DD-r2SCANH with spin-orbit coupling predicts that HfW2O8 [C2/c] has an offset of the lowest direct gap above the band gap computed with DD-r²SCANH of 0.02 eV.
DFT-HSE06 gives trilithium arsenide (Li3As) [#194] a theoretical minimum direct band gap of 2.51 eV.